DFT results

Calculations on an O atom (in ClMoO2; bonded to Mo, and to Mo of the surface) of the adsorbed product of the step MoO2Cl2 → MoO2Cl* + Cl* on Mo(110), with half a layer of O in threefold hollows (2×1) (coverage 0.89 per nm²) with PBEsol ΔSCF on r2SCAN+rVV10 geometries (remark: its lab check passed, but had no case like this; the product may have lower forms) yield a BE(O 1s) relative to the Fermi edge with single-line experimental calibration of 530.35 eV.
With r2SCAN ΔSCF on r2SCAN+rVV10 geometries, we obtain for a surface O atom (bonded to 5 Al; 2.2 Å below the adsorbate-free surface's top heavy atom; one of 2 alike) beside reacted SF4 (split into F3S (on O) and F (on Al)) on clean α-Al$_2$O$_3$(0001) surface (adsorbed at an areal density of 0.73/nm²) (remark: its lab check passed, but had no case like this; other products may be lower) a binding energy E$_b$ of the oxygen 1s level with respect to the vacuum level of the surface without adsorbates (calibrated to one measured line) of 535.65 eV, an O 1s CLS relative to the substrate component of 0.31 eV, an O 1s initial-state shift vs. the substrate line of 0.35 eV and a relaxation contribution to the O 1s chemical shift with respect to the substrate peak of -0.04 eV.
Calculations on an O atom (in C2F3O2; bonded to C; accepting an H bond from O) of reacted CF3COOH (split into C2F3O2 (on Cu) and H (on O)) on bare Cu2O(111) (coverage 0.81 per nm²) with HSE06 ΔSCF on r2SCAN+rVV10 geometries (remark: its lab check passed, but had no case like this; another termination may be more stable; the surface is metastable, as it has a lower form; includes a rearrangement of the slab; other products may be lower; less sure, as electrons probably drifted into a level that the hole pulls down) yield a binding energy E$_b$ of the oxygen 1s level with respect to the vacuum level of the surface without adsorbates (calibrated to one measured line) of 537.05 eV and an O 1s CLS relative to the substrate component of 1.38 eV.
With PBEsol ΔSCF on r2SCAN+rVV10 geometries, we obtain for an O atom (in C5H14OSbSeSi; bonded to C and Sb; accepting an H bond from O) of the adsorbed product of the step O-Sb(OEt)2* + Se(SiMe3)2 → O-Sb(OEt)(Se(SiMe3))* + SiMe3(OEt) (earlier: Sb(OEt)3 binds at O-H and loses OEt as EtOH) on OH-terminated α-cristobalite SiO$_2$(101) bearing 4.9 single Si–OH groups per square nanometer (adsorbed at an areal density of 0.61/nm²) (remark: its lab check passed, but had no case like this; the product may have lower forms; less sure, as electrons probably drifted into a level that the hole pulls down) a binding energy E$_b$ of the oxygen 1s level with respect to the vacuum level of the surface without adsorbates (calibrated to one measured line) of 537.29 eV and an O 1s CLS relative to the substrate component of -0.65 eV.
With PBEsol ΔSCF on r2SCAN+rVV10 geometries, we obtain for a surface O atom (bonded to H and Ga, and to Zr of the adsorbate; 0.3 Å below the adsorbate-free surface's top heavy atom) beside the adsorbed product of the step O-H* + Zr(NMe2)4 → O-Zr(NMe2)3* + HNMe2 on OH-terminated β-Ga$_2$O$_3$(010) with 5.8 terminal and 5.8 bridging hydroxyls per nm² (adsorbed at an areal density of 0.73/nm²) (remark: its lab check passed, but had no case like this; the product may have lower forms) a binding energy E$_b$ of the oxygen 1s level with respect to the vacuum level of the surface without adsorbates (calibrated to one measured line) of 537.00 eV and an O 1s CLS relative to the substrate component of 1.23 eV.
Calculations on an O atom (bonded to O, and to P of the surface) of intact adsorbed O2 on bare InP (110) substrate (adsorbed at an areal density of 0.68/nm²) with HSE06 ΔSCF on r2SCAN+rVV10 geometries (remark: its lab check passed, but had no case like this; a bond of the surface opens; less sure, as electrons probably drifted into a level that the hole pulls down) yield a binding energy E$_b$ of the oxygen 1s level with respect to the vacuum level of the surface without adsorbates (calibrated to one measured line) of 537.11 eV.
Calculations on an O atom (in C5O5W; bonded to C; O-C 1.16 Å; one of 4 alike) of the adsorbed product of the step W(CO)6 → W(CO)5* + CO* on clean (111) surface of platinum (adsorbed at an areal density of 0.94/nm²) with RPBE ΔSCF on r2SCAN+rVV10 geometries (remark: its lab check passed, but had no case like this; the program warned about the relaxation's electronic state; the product may have lower forms) yield a BE(O 1s) relative to the Fermi edge with single-line experimental calibration of 530.95 eV.
Calculations on a surface O atom (bonded to 3 Zr, and to Zr of the adsorbate; 1.1 Å below the adsorbate-free surface's top heavy atom) beside the adsorbed product of the step O-H* + ZrBr4 → O-ZrBr3* + HBr on ($\bar{1}$11)-oriented monoclinic ZrO$_2$ after surface hydroxylation (4.5 × 10¹⁴ OH/cm² in bridging sites) (adsorbed at an areal density of 0.75/nm²) with HSE06 ΔSCF on r2SCAN+rVV10 geometries (remark: its lab check passed, but had no case like this; the product may have lower forms) yield a binding energy E$_b$ of the oxygen 1s level with respect to the vacuum level of the surface without adsorbates (calibrated to one measured line) of 534.49 eV and an O 1s CLS relative to the substrate component of -0.15 eV.
With r2SCAN ΔSCF on r2SCAN+rVV10 geometries, we obtain for an O atom (in C2H5O; bonded to C, and to C of the surface) of reacted EtOH (split into C2H5O (on C) and H (on C)) on bare diamond(100) with an (2×1) reconstruction of symmetric dimers (adsorbed at an areal density of 0.99/nm²) (remark: other products may be lower) a binding energy E$_b$ of the oxygen 1s level with respect to the vacuum level of the surface without adsorbates (calibrated to one measured line) of 537.89 eV.
Calculations on an O atom (in CO; bonded to C, and to 3 Ta of the surface) of reacted CO2 (split into CO (on Ta) and O (on Ta)) on clean (110) surface of tantalum (adsorbed at an areal density of 0.81/nm²) with r2SCAN ΔSCF on r2SCAN+rVV10 geometries (remark: other products may be lower) yield a BE(O 1s) relative to the Fermi edge with single-line experimental calibration of 532.33 eV.
With RPBE ΔSCF on r2SCAN+rVV10 geometries, we obtain for an O atom (bonded to 3 Ta of the surface) of reacted HCOOH (split into CH2O (on Ta) and O (on Ta)) on bare θ-TaN(0001), ending in Ta (adsorbed at an areal density of 1.12/nm²) (remark: its lab check passed, but had no case like this; the surface is metastable, as it has a lower form; other products may be lower) a BE(O 1s) relative to the Fermi edge with single-line experimental calibration of 530.50 eV.
With r2SCAN ΔSCF, we obtain for an added O atom (bonded to 2 Hf at 1.93 to 1.97 Å with an angle of 111°; 4.1 Å into the monoclinic HfO2(010) from the electrode's outer plane) at interstitial O (4.1 Å into the monoclinic HfO2(010) from the electrode's outer plane) in a stack of HfO$_2$ (monoclinic, (010) orientation) between TiN(001) electrode layers (remark: atoms' shifts narrowly missed their lab check; one small model of the interface; the stack has a lower, rebuilt form; includes a wider rearrangement of the stack; atoms move off their sites; the oxide's binding energies are probably too high) an O 1s XPS peak position in binding energy (E$_F$ = 0, calibrated to one measured peak) of 530.03 eV.
Calculations on an O atom (in O3Ru; bonded to Ru, and to Si of the surface; O-Ru 2.01 Å, O-surface Si 1.62 Å) of reacted RuO4 (split into O3Ru (on Co and Si) and O (on Co and Si)) on CoSi$_2$(111) (bare, Si-Co-Si termination) (adsorbed at an areal density of 0.91/nm²) with PBEsol ΔSCF on r2SCAN+rVV10 geometries (remark: its lab check passed, but had no case like this; other products may be lower) yield a BE(O 1s) relative to the Fermi edge with single-line experimental calibration of 529.53 eV.
With r2SCAN ΔSCF on r2SCAN+rVV10 geometries, we obtain for an O atom (in C5MoO5; bonded to C; one of 2 alike) of reacted Mo(CO)6 (split into C5MoO5 (on Ni) and CO (on Ni)) on clean (111) surface of nickel (adsorbed at an areal density of 1.20/nm²) (remark: its lab check passed, but had no case like this; other products may be lower; a charge-transfer final state, so the main line may lie higher) a BE(O 1s) relative to the Fermi edge with single-line experimental calibration of 532.27 eV.
Calculations on an O atom (in C5H7CuO2; bonded to C and Cu, and to W of the surface) of the adsorbed product of the step Cu(acac)2 → Cu(acac)* + acac* on clean (110) surface of tungsten (adsorbed at an areal density of 0.88/nm²) with r2SCAN ΔSCF on r2SCAN+rVV10 geometries (remark: its lab check passed, but had no case like this; the product may have lower forms) yield a BE(O 1s) relative to the Fermi edge with single-line experimental calibration of 530.76 eV.
Calculations on a surface O atom (bonded to Ir, and to Mo of the adsorbate; 0.8 Å above the adsorbate-free surface's top heavy atom) beside intact adsorbed MoCl5 on p(2×2)-O/Ir(111) (0.25 ML, fcc hollow) (adsorbed at an areal density of 0.98/nm²) with RPBE ΔSCF on r2SCAN+rVV10 geometries (remark: its lab check passed, but had no case like this; may be in another magnetic state; at best metastable, as a reacted form is lower; a bond of the surface opens) yield a BE(O 1s) relative to the Fermi edge with single-line experimental calibration of 530.28 eV.